CrFeP (chromium iron phosphide) (space group Pnma, #62)
functional: DFT (r2SCAN)
Cr RMS displacement per axis at 0 K: 0.039 Å
Fe RMS displacement per axis at 0 K: 0.034 Å
P RMS displacement per axis at 0 K: 0.040 Å

D022 TaAl$_{3}$
functional: DFT (r2SCAN)
Ta RMS displacement per axis at 0 K: 0.026 Å
Al RMS displacement per axis at 0 K: 0.049 Å